DFT results

| Compound | Symmetry | Case | Method | Remark | Result |
|---|---|---|---|---|---|
| amorphous InGaZnO4 (cooled at 3 K/ps) | - | O atom (bonded to 1 In, 1 Ga and 1 Zn at 1.88 to 2.20 Å), defect-free, quenched sample 2 | r2SCAN with semicore states | such values missed their lab check; a learned potential made the glass | ¹⁷O quadrupolar coupling constant C_Q 4.07 MHz |
| Pd7P3 | R-3 | - | rev-vdW-DF2 | not checked against measurements; counts from a falsely ferromagnetic state of an element | formation enthalpy at 298 K including harmonic vibrational contributions, with solid Pd and black phosphorus as reference states -0.462 eV per atom |
| third transition state in the aqueous cleavage of the Si-O bond of Si(OH)3-OSi(OH)3 (a cluster model of SiO2) by H2O2 (keeping its O-O bond) | - | 3 further explicit waters, etchant at 1 mol/L, associative path; at this point: Si-O breaks | ωB97M-V/SMD//B3LYP-D4 | - | Wiberg bond order (WBO) of the silicon–oxygen bond to the leaving group 0.21; IAO-derived charge of the silicon center 1.91 e; IAO atomic charge on the departing O atom -0.88 e |
| the reaction CHCHCHCHC* → CHCHCHC* + CH* on Ru(0001) | - | - | harmonic transition-state theory on rev-vdW-DF2 | this method missed its lab check on barriers | log₁₀ of the forward rate constant kf (s⁻¹) at 200 °C 1.4; log₁₀ of the forward rate constant kf (s⁻¹) at 300 °C 3.5; log₁₀ of the forward rate constant kf (s⁻¹) at 400 °C 5.0; base-10 logarithm of the per-site reverse rate constant in s⁻¹ at 300 °C and unit coverages 1.2 |
| an isolated pair of neutral Y and Os atoms | - | lowest electronic state found, relative to the separate atoms | scalar-relativistic r2SCAN | not checked against measurements | interatomic potential at 0.8 Å 616.9 eV; interatomic potential at 0.9 Å 370.4 eV; interatomic potential at 1 Å 223.4 eV |
| (010) surface of fluorinated β-Ga2O3, 11.6 F atoms/nm² | - | reaction Ga(NMe3)* + 3 F* → Ga vacancy + GaF3(NMe3)(g) at a top Ga atom (originally bonded to 3 F and 2 O), 1.37 nm^2 surface supercell | RPBE//r2SCAN+rVV10 | not checked against measurements; the surface is metastable, as it has a lower form | E_des(etch product) 1.46 eV |
| amorphous SiO2 with 4.1 OH per nm² | - | reaction O-H* + HfCp2Cl2 → O-Hf(C5H5)2Cl* + HCl (HfCp2Cl2 = dichlorobis(cyclopentadienyl)hafnium) at a full inhibitor layer of bis(dimethylamino)dimethylsilane (bound by SiMe2(NMe2)2 + H* → SiC4H12N* + C2H7N; 2.1 per nm²), 1.45 nm² cell | HSE06-D3(BJ)//r2SCAN+rVV10 | not checked against measurements; one patch of a glass that a learned potential made; the slab has a lower form | reaction energy from the separated reactants to the adsorbed products 0.95 eV; reaction energy including product desorption, relative to the separated reactants 1.10 eV |
| TaN(001)/monoclinic HfO2(001)/TaN(001) | - | added O atom (bonded to 5 Ta at 2.11 to 2.54 Å; in the electrode's outer plane) at O on N's site (in the electrode's outer plane) in a stack | DFT (r2SCAN) | one small model of the interface; the stack has a lower, rebuilt form | O Bader charge (ground state) -1.37 e |
| Fe-doped polar orthorhombic HfO2 (Pca2₁) with Fe on 18.8% of cation sites and charge-compensating vacancies on 4.69% of O sites | - | cell relaxed to zero stress, single Hf26Fe6O61 SQS, all units switched together through Pbcm, oxygen penetrating the cation planes | r2SCAN+rVV10 | an electronic state is unsure | transition-state cell volume normalised by the number of cation sites 31.92 Å³; calculated bandgap (at the transition state) 1.41 eV |
| N-doped rutile TiO2 with 1 N replacing O and 1 interstitial H per 16 formula units | - | lowest-energy configuration found, relaxed at zero stress, space group Cm, ideal rutile axes a ≤ b, single domain, clamped, 0 K | r2SCAN+rVV10 with PBEsol's Born charges and ε∞ | this method missed its lab check; the rutile cell can't hold a distortion that may lower it; the cell is polar, so this may be a frozen ferroelectric's response; undoped rutile TiO2 comes out much too soft | mean zero-frequency dielectric permittivity ε(0) 221; static dielectric constant along a 164; static dielectric constant along b 192; static dielectric tensor component εcc 307 |
| gaseous NiF(dmap) | - | name: (1-dimethylamino-2-propoxo)fluoronickel | ωB97M-V//ωB97X-D3(BJ) | spin-contaminated | energy of the optimised cation relative to the vertically ionised molecule -0.58 eV |
| H3O⁺-assisted hydrolytic cleavage of the Si–O linkage of SiF3-OGe(OH)3 (a molecular model of SiGe oxide) in water | - | associative attack at 1 molar etchant, with 3 more water molecules included explicitly | LC-ωPBE-D3(BJ)/SMD//B3LYP-D4 | this method missed its lab check; probably too high, as the hydronium must stay beside the bond | ΔG of the reactant complex vs. separated reactants (25 °C) 37.4 kJ/mol; relative Gibbs energy of TS1 (Si-O formation, 25 °C, separated reactants taken as zero) 56.8 kJ/mol; ΔG(INT1, adduct) at 25 °C relative to separated reactants 41.1 kJ/mol; G(TS2) − G(separated reactants) for H transfer at 25 °C 53.3 kJ/mol; Gibbs energy ΔG of the 2nd intermediate (addition complex) relative to the infinitely separated reactants at 25 °C 53.5 kJ/mol; G(INT3, adduct) − G(separated reactants) at 25 °C 49.2 kJ/mol |